{"compound": "W2NbSiGe5", "space_group": "Cm", "system": "(010) face, 7.0 Å thin film", "method": "DFT-PBEsol", "specific surface energy [J m-2]": 2.01}
{"compound": "CaAl2Si2-type Cd2BaAs2", "space_group": "P-3m1", "system": "(10-11) face, 7.1 Å thin film", "method": "DFT-PBE", "specific surface energy [J m-2]": 0.30}
{"compound": "AlGaO3", "space_group": "R-3", "system": "(0001) face, 4.5 Å thin film", "method": "WC", "remark": "doubtful: it includes the strain energy of another functional's geometry", "specific surface energy [J m-2]": 1.27}
{"compound": "rocksalt BiSc", "space_group": "Fm-3m", "system": "(001) face, 8.9 Å thin film", "method": "PET-OMat-S (machine-learned potential)", "specific surface energy [J m-2]": 0.47}
{"compound": "B19 IrMo", "space_group": "Pmma", "system": "(001) face, 9.7 Å thin film", "method": "PET-MAD-S 1.6 (machine-learned potential)", "specific surface energy [J m-2]": 2.69}
{"compound": "Ni2HfSi2", "space_group": "I4/mmm", "system": "(100) face, 3.7 Å thin film", "method": "DFT-PBEsol", "specific surface energy [J m-2]": 2.32}
{"compound": "Sn2Pb3SSe4", "space_group": "R3m", "system": "(11-20) face, 4.2 Å thin film", "method": "DFT (r2SCAN)", "specific surface energy [J m-2]": 0.17}
{"compound": "wurtzite InSb", "space_group": "P63mc", "system": "(11-20) face, 7.0 Å thin film", "method": "PBE+D3", "specific surface energy [J m-2]": 0.46}